Calculated properties

Task: estimate the harmonic transition-state theory on RPBE//rev-vdW-DF2 result for the conversion of surface-bound Me-amd and HCOOH into surface-bound HMe-amd and HCOO on ruthenium (10-15) (HMe-amd: N,N'-dimethylacetamidine, Me-amd: N,N'-dimethylacetamidinate).
Answer: log10 of the forward rate constant in site⁻¹ s⁻¹ at 200 °C and unit coverages 8.4, log10 of the forward rate constant in site⁻¹ s⁻¹ at 300 °C and unit coverages 9.3, log10 of the forward rate constant in site⁻¹ s⁻¹ at 400 °C and unit coverages 9.8 and lg(k_rev/s⁻¹) at 300 °C, site-normalised, unit coverages 4.5